formula & symmetry & system & method & result \\
\hline
AgCNS & Pnnm & - & WC & calculated smallest direct gap 2.385 eV \\
Mg2LaHgP3 & P63/mmc & +2.4% uniaxial strain along [11-20] & HSE06 & calculated smallest direct gap 0.449 eV; energy relative to the unstrained cell 5.887 meV/atom; uniaxial stress, positive in tension 3.179 GPa \\
ordered Ba$_{0.5}$Sr$_{0.5}$SnS$_{2}$ & P2/m & - & evGW0@r2SCAN & calculated smallest direct gap 1.874 eV \\
H$_{2}$InCl$_{5}$ & P1 & - & M11 & calculated smallest direct gap 10.12 eV \\